{"compound": "AuSbS2", "space_group": "C2/m", "system": "at 1 GPa", "method": "PET-MAD-S 1.6 (machine-learned potential)", "volume per atom [Å³ per atom]": 21.1}